Simulation summary

Formula  System  Method  Remark  ⁶⁷Zn quadrupole coupling constant (C_Q) [MHz]  EFG asymmetry parameter η
Ga-Zn-O in the amorphous phase (Ga:Zn at. ratio 1:5)  Zn atom (bonded to 4 O at 1.94 to 2.23 Å), quenched sample no. 3, free of defects  DFT (r2SCAN)  such values missed their lab check; a learned potential made the glass  21.3  0.40